Simulation summary

| Crystal | Space group | Functional | Estimated depth of Ce³⁺'s 5d level below the conduction band [eV] |
|---|---|---|---|
| monticellite (CaMgSiO4) | Pnma | PBEsol, at the ground state's structure | 0.62 |